| Formula | Symmetry | System | Method | Remark | Result | experimental value |
|---|---|---|---|---|---|---|
| cubic Sr16Ge15MoO48 | Fm-3m, cubic | - | r2SCANh | - | formation energy -2.5 eV per atom | - |
| tetragonal Mg5Tc2 | I4/mmm, tetragonal | (001) facet | r²SCAN | on the first side of (001), nearest to Mg | energy barrier for dissociating gaseous H2 on the surface (r²SCAN) 0.78 eV; TS energy for H2 bond scission calculated with the r2SCAN meta-GGA 0.78 eV | - |
| rhombohedral Gd6WO12 | R-3, rhombohedral | - | r2SCAN+rVV10 | - | elongation of the crystal's equilibrium form 1; particle flatness (Wulff model) 1.1; area fraction of the dominant facet family in the Wulff shape 63 %; mean surface energy of the equilibrium morphology 1.13 J/m2; E_f of a 5 nm nanoparticle -3.435 eV per atom; equilibrium crystal shape (ECS) sphericity Ψ 0.866 | - |
| monoclinic Ba3CuGa2 | C2/c, monoclinic | - | PBEsol | - | volume per atom 32 Å^3/atom | - |
| trigonal RbPr2Te3 | P-3m1, trigonal | - | r2SCAN+rVV10 | - | modulus of elasticity in shear 21 GPa; Young's modulus E 53 GPa | - |
| rhombohedral As2TeSe2 | R-3m, rhombohedral | - | HSE06 | - | calculated minimum direct band gap 0.48 eV; calculated E_g (with SOC) 0.41 eV | As2TeSe2 (amorphous): optical gap = 1.01 eV (optical absorption edge) |
| tetragonal silver aluminum telluride (AgAlTe2) | I-42d, tetragonal | - | a search for surface states (r2SCAN) | may differ on a face or cut of like energy | calculated extent of unoccupied surface states into the band gap 0.00 eV; calculated in-gap extent of occupied surface states above the bulk VBM 0.00 eV; calculated part of the energy gap E_g taken up by surface states 0.00 eV | - |
| La2Ga6Al | P-3m1 | pair: Al Ga | PET-MAD, in a cluster expansion on structures that the potential relaxed and DFT didn't | or higher | T for full site disorder (MLIP-based CE) 4000 K | - |